{"compound": "ZrO₂ (polar orthorhombic, No. 29) doped with Sc on 6.25% of cation sites and H on 3.12% of anion sites", "system": "stress-free, one quasi-random Zr30Sc2O62H2 cell", "method": "HSE", "remark": "not checked against measurements", "Hill-averaged bulk modulus [GPa]": 204, "VRH shear modulus [GPa]": 105}
{"compound": "tetragonal P42/nmc phase of ZrO₂ with Mg on 3.12% of the cation sublattice, 1.56% of O sites vacant for charge compensation and a further 1.56% vacant without compensation", "system": "stress-free, one quasi-random Zr31MgO62 cell", "method": "r2SCAN+rVV10", "remark": "not checked against measurements", "Hill-averaged bulk modulus [GPa]": 188, "VRH shear modulus [GPa]": 70}
{"compound": "polar orthorhombic (Pca21) Hf0.5Zr0.5O2 with Sc on 3.12% of the cation sites and F on 1.56% of the anion sites", "system": "stress-free, one quasi-random Zr16Hf15ScO63F cell", "method": "HSE", "remark": "not checked against measurements", "Hill-averaged bulk modulus [GPa]": 213, "VRH shear modulus [GPa]": 113}
{"compound": "polar orthorhombic (Pca21) Hf0.5Zr0.5O2 with La on 12.5% of the cation sites, Ti on 6.25% of the cation sites and compensating vacancies on 3.12% of the O sites", "system": "stress-free, one quasi-random Hf13Zr13La4Ti2O62 cell", "method": "r2SCAN+rVV10", "remark": "not checked against measurements", "Hill-averaged bulk modulus [GPa]": 181, "VRH shear modulus [GPa]": 79}
{"compound": "polar orthorhombic HfO₂ (space group Pca2_1) with 6.25% of the cations replaced by Mg and 6.25% by W", "system": "stress-free, one quasi-random Hf28Mg2W2O64 cell", "method": "DFT-LDA", "remark": "not checked against measurements", "Hill-averaged bulk modulus [GPa]": 221, "VRH shear modulus [GPa]": 112}
{"compound": "HfO₂:K (Pca2₁, 6.25% cation-site substitution, 4.69% of O sites vacant for charge balance)", "system": "stress-free, one quasi-random Hf30K2O61 cell", "method": "r2SCAN+rVV10", "remark": "not checked against measurements; the polar phase is strongly distorted", "Hill-averaged bulk modulus [GPa]": 199, "VRH shear modulus [GPa]": 93}
{"compound": "polar orthorhombic (Pca21) Hf0.5Zr0.5O2 with Sc on 6.25% of the cation sites and Cl on 3.12% of the anion sites", "system": "stress-free, one quasi-random Hf15Zr15Sc2O62Cl2 cell", "method": "DFT-LDA", "remark": "not checked against measurements", "Hill-averaged bulk modulus [GPa]": 216, "VRH shear modulus [GPa]": 108}
{"compound": "La-doped ferroelectric orthorhombic HfO₂ (Pca2_1, 12.5% of cation sites) with charge-compensating vacancies on 3.12% of the O sites and the dopants successively filling adjacent cation planes perpendicular to the a axis", "system": "stress-free, Hf28La4O62 cell", "method": "DFT-LDA", "remark": "not checked against measurements", "Hill-averaged bulk modulus [GPa]": 214, "VRH shear modulus [GPa]": 93}